Computed values

Br4ClGa2I (P1)
functional: r2SCANh+SOC
calculated E_g^dir: 3.002 eV

As4Ga5P (I-4m2)
functional: GW (G0W0@HSE06)
calculated E_g^dir: 1.877 eV
experiment: GaP0.2As0.8 (alloy, F-43m): band gap 1.65 eV (300 K, direct, electroreflectance)

CuGePS (R3m)
functional: HSEsol
calculated E_g^dir: 0.759 eV

Al3As8Ga5 (P3m1)
functional: DSH
calculated E_g^dir: 1.902 eV

TeZn, +2.25% shear, axes [110] and [001]
functional: r2SCAN
calculated E_g^dir: 1.719 eV
experiment: unstrained TeZn (F-43m): band gap 2.3 eV (bulk)

greenockite (CdS), uniaxially strained by +1% along [11-20]
functional: r2SCAN
calculated E_g^dir: 1.597 eV
experiment: unstrained CdS (greenockite, P63mc): band gap 2.4 eV

Rb2SeCl4IBr (I4mm), +2.25% shear strain between [100] and [001]
functional: r2SCAN+D3(BJ)-ATM
calculated E_g^dir: 2.278 eV

TiSn2Se6 (C2/m), -1.2% uniaxial strain along [010]
functional: HSE06+D3(BJ)
calculated E_g^dir: 1.021 eV

Br6KPbTl (P312)
functional: DD-r2SCANH
calculated E_g^dir: 3.483 eV

SSe3TeZn5 (Cm), +2% biaxial strain parallel to (001), zero out-of-plane strain
functional: r2SCAN0
calculated E_g^dir: 2.853 eV

CaGa2N4Si (I-42m)
functional: HSE06
calculated E_g^dir: 3.470 eV

Pb3SeTe2 (Immm)
functional: HSE06
calculated E_g^dir: 0.952 eV

Sc2S2O6ClF (Pm), on the lattice of Sc2Se2O6ClF
functional: HSE06
calculated E_g^dir: 5.299 eV

half-Heusler HfPbPt (F-43m)
functional: r2SCAN0
calculated E_g^dir: 2.312 eV

AlBaHSn (P3m1)
functional: r2SCAN+D3(BJ)
calculated E_g^dir: 1.419 eV

Al7As2Sb5 (R3m), uniaxially strained by -1% along [11-20]
functional: SCAN
calculated E_g^dir: 0.653 eV

Mg3Zn3S2Te3Se (Cm)
functional: N12-SX
calculated E_g^dir: 2.585 eV

Be2HgMg2S5 (I-4m2), under 1.5 GPa pressure
functional: HSE06
calculated E_g^dir: 3.156 eV

CdSe (P42/mnm), +3.6% shear, axes [110] and [001]
functional: HSE12
calculated E_g^dir: 1.907 eV
E(ε) − E(0): 1.575 meV/atom
shearing stress (τ): 0.464 GPa
experiment: unstrained CdSe (hexagonal, P63mc): band gap 1.74 eV

AsGaIn3P3 (Pmm2)
functional: HSE06
calculated E_g^dir: 1.170 eV

H6Mg2Pb (P4/mmm)
functional: vdW-DF-C09
calculated E_g^dir: 2.798 eV

CdO5Sr4 (I4/mmm)
functional: PBEsol
calculated E_g^dir: 1.934 eV

Br2LiO4Sb3 (Amm2)
functional: r2SCAN
calculated E_g^dir: 2.956 eV

SiSn (P63mc), under 4 GPa pressure
functional: PBE0@PBE
calculated E_g^dir: 1.523 eV